formula, system, theory, remark, result
pristine (111) facet of Cu, "ordered monolayer of the carboxylic acid C13H23F3O2 (R-COOH → RCOO* + ½ H2, R = 12,12,12-trifluorododecyl), 4.55 molecules per nm², 1 per cell", optB88-vdW on rev-vdW-DF2 geometries, this kind of calculation missed its lab check; such changes were mostly too negative; noisy by about 0.05 eV, change in work function on coating 0.36 eV
adsorbate-free monoclinic HfO2(001) surface, "ordered monolayer of the thiol C2H6S (R-SH → RS* + H*, R = ethyl, H* on a surface anion), 2.53 molecules per nm², 2 per cell", optB88-vdW on rev-vdW-DF2 geometries, this kind of calculation missed its lab check; such changes were mostly too negative, "change in work function on coating (the step in the vacuum level, with no band bending) -0.88 eV"
pristine (0001) facet of Ru, "ordered monolayer of the phosphonic acid C6H7O3P (R-PO(OH)2 → RPO3H* + ½ H2, R = phenyl), 3.17 molecules per nm², 1 per cell", rev-vdW-DF2, this kind of calculation missed its lab check; such changes were mostly too negative, change in work function on coating -2.50 eV
bare Cu2O(111), "ordered monolayer of the thiol C11H22S (R-SH → RS* + H*, R = undec-10-enyl, H* on a surface anion), 4.84 molecules per nm², 3 per cell", optB88-vdW on rev-vdW-DF2 geometries, "this kind of calculation missed its lab check; such changes were mostly too negative; a non-stoichiometric surface may be more stable; the molecules pull a cation off the surface, and may etch it", "change in work function on coating (the step in the vacuum level, with no band bending) -1.03 eV"
clean TiN(100) surface, "ordered monolayer of the amine C6H7N (R-NH2 → RNH2*, R = phenyl), 3.2 molecules per nm², 2 per cell", rev-vdW-DF2, this kind of calculation missed its lab check; such changes were mostly too negative, change in work function on coating -0.83 eV
bare Mo(110), "ordered monolayer of the amine C12H27N (R-NH2 → RNH2*, R = dodecyl), 3.58 molecules per nm², 1 per cell", rev-vdW-DF2, this kind of calculation missed its lab check; such changes were mostly too negative, change in work function on coating -2.32 eV
bare anatase TiO2(101), "ordered monolayer of the sulfonic acid C6H6O3S (R-SO3H → RSO3* + H*, R = phenyl, H* on a surface anion), 3.45 molecules per nm², 2 per cell", optB88-vdW on rev-vdW-DF2 geometries, this kind of calculation missed its lab check; such changes were mostly too negative, "change in work function on coating (the step in the vacuum level, with no band bending) -1.16 eV"
pristine (110) facet of W, "ordered monolayer of the carboxylic acid C7H6O2 (R-COOH → RCOO* + ½ H2, R = phenyl), 3.54 molecules per nm², 1 per cell", rev-vdW-DF2, "this kind of calculation missed its lab check; such changes were mostly too negative; a carboxylate has bent over, and binds through its carbon too", change in work function on coating -0.67 eV